DFT results

Mg2AuIn (Pmm2), -2% biaxial strain in the (010) plane by WC => calculated electronic band gap 0.0 eV
defect chalcopyrite zinc indium selenide by HSE06@PBE => calculated electronic band gap 1.8 eV [experiment: band gap = 1.74 eV (thiogallate, 300 K, indirect, optical)]